Simulation summary

Calculations on ReO2 (space group Pbcn, No. 60) (wavelength: 1550, thickness: 10) with r2SCAN yield an absolute reflectance anisotropy between polarizations at 1550 nm of 12 points.
With HSE06, we obtain for Lu2Y2C3 (space group I2_13, No. 199) a computed direct gap Eg^dir of 1.20 eV.
With r2SCAN, we obtain for LiAg2SbSeS3 (space group P1, No. 1) a modulus of rigidity (G) of 12 GPa and a modulus of elasticity in tension of 34 GPa.
Calculations on corundum-type Lu2S3 with r2SCAN+rVV10 yield a density of 6.33 g/cm3, an E_hull (compound itself excluded from the hull) of 14 meV/atom and an atomization energy per atom of 6.00 eV per atom. In the lab, Lu2S3 (R-3c) shows a density of 6.26 g/cm³ (rhombohedral, 298 K).